Calculated properties

1. β-Si3N4(0001) with 6.0 NH2 and 6.0 NH per nm², Si atom (in Cl4H3N2Si2; bonded to N, Cl and Si, and to N of the surface) of the adsorbed product of the step N-Si(SiCl3)Cl2* + N2H4 → N-Si(SiCl3)Cl(NHNH2)* + HCl (earlier: Si2Cl6 binds at N-H and loses Cl as HCl; SiCl3 = trichlorosilyl), coverage 0.67 per nm²: PBEsol ΔSCF on r2SCAN+rVV10 geometries (remark: not checked against measurements; the product may have lower forms) ΔBE(Si 2p3/2) vs. Si bonded to 3 Cl and Si in Si<sub>2</sub>Cl<sub>6</sub>(g) -3.17 eV
2. neutral complex [Ru(CH<sub>2</sub>N<sub>5</sub>)(OH)(H<sub>2</sub>O)<sub>4</sub>] in water, octahedral, singlet, ligand bound by 1 ring N; ligand, in any protonation state: 5-aminotetrazolate: B3LYP-D4/C-PCM with no outer waters harmonic wavenumber of the highest-frequency mode 3820 cm-1
3. tetragonal P4mm BaTiO<sub>3</sub>(001) ferroelectric capacitor with Pt(001) electrodes under short-circuit boundary conditions, 17-cation-plane film, TiO<sub>2</sub>-ended, fcc Pt epitaxially strained to the film, abrupt interfaces, one polar domain, outermost cation layer at the top interface 100 % Sn, positive bound charge at the top interface: r2SCAN+rVV10 (remark: not checked against measurements) zero-field P<sub>⊥</sub> of the film-center structure 42.5 μC cm⁻², mid-film electric displacement 44.3 μC cm⁻², out-of-plane strain at the film center relative to bulk with the same in-plane lattice parameters 0.9 %, bulk value of the average out-of-plane cation–anion polar shift 0.14 Å
4. bare GaSb(110), etch step *Ga + *SbH2 + HF(g) → *Ga-F + SbH3(g) (HF turning SbH2 into SbH3; once the site has reacted with 2 HF), 1.58 nm² cell: r2SCAN+rVV10 (remark: not checked against measurements; a higher saddle may lie on the way; the reference surface relaxed to a lower form) E(TS) − E(adsorbed state) 0.84 eV, energy of the TS referenced to the separated reactants 0.31 eV, E<sub>TS</sub> − E<sub>products</sub>(ads) 0.14 eV
5. diamond (C), hydrogen-silicon pair (H<sub>i</sub>–Si<sub>C</sub>), overall spin moment 1 μB when the defect charge is 0, 0 μB when it is -1, metastable arrangement when it is -1: DD-r2SCAN (remark: the pair isn't bound at some charges) generalized coordinate change ΔQ, charge states 0/-1 0.36 amu^½ Å, maximum atomic displacement between charge states 0 and -1 0.04 Å
6. a-HfO<sub>2</sub> with an areal fluorine density of 6.7×10¹⁴ cm⁻², ligand transfer F* + Sn(acac)2 → acac* + SnF(acac), which hands acac to a top Hf atom (originally bonded to 5 F and 1 O), surface area of 1.19 nm² per cell: HSE06-D3(BJ)//r2SCAN+rVV10 (remark: r2SCAN+rVV10 missed its lab check on barriers; a higher saddle may lie on the way; a lower path may exist; a more strongly bound state lies off this path; one patch of a glass that a learned potential made; the saddle may be that of another motion; the surface is metastable, as it has a lower form) overall barrier including desorption (largest rise from any state to a later one) 1.07 eV
7. anatase (TiO<sub>2</sub>), titanium-site bismuth, q = -1: r²SCAN (remark: such values missed their lab check) initial-state E<sub>B</sub>(defective) − E<sub>B</sub>(pristine) for O 1s, averaged over 4 atoms 2.2 Å from the defect center -0.15 eV, initial-state E<sub>B</sub>(defective) − E<sub>B</sub>(pristine) for O 1s, averaged over 2 atoms 2.3 Å from the defect center -0.28 eV, initial-state ΔBE(O 1s) vs. defect-free crystal (single atom at r = 3.9 Å from defect center) -0.05 eV, initial-state E<sub>B</sub>(defective) − E<sub>B</sub>(pristine) for O 1s, averaged over 2 atoms 4.4 Å from the defect center -0.30 eV
8. CuAu-I ordered InGaAs<sub>2</sub>, vacancy-sulfur pair (V<sub>Ga</sub>–S<sub>As</sub>), ordered alloy, ground-state structure in each charge state: DD-r2SCAN (remark: not checked against measurements) ε(−2/−1) − E<sub>v</sub> 0.36 eV, pressure coefficient of the (-1/-2) charge transition level with respect to the valence band edge -9 meV/GPa, pressure derivative of the (-1/-2) level depth below the conduction-band minimum 109 meV/GPa